First-principles data

| Crystal | Theory | Remark | Result |
|---|---|---|---|
| H-transfer step from adsorbed CH3CNHCH3 to the Ru(10-15) surface, CH3CNHCH3* → CH3CNHCH2* + H* | r2SCAN+rVV10//rev-vdW-DF2 | the same calculation in rev-vdW-DF2 missed its lab check | forward barrier Ea,fwd, referenced to the adsorbed reactant 0.58 eV |
| H-transfer step from adsorbed BH3 to the Mo(321) surface, BH3* → BH2* + H* | optB88-vdW//rev-vdW-DF2 | the same calculation in rev-vdW-DF2 missed its lab check | forward barrier Ea,fwd, referenced to the adsorbed reactant 0.05 eV; apparent activation energy relative to the gas-phase reactant -2.59 eV |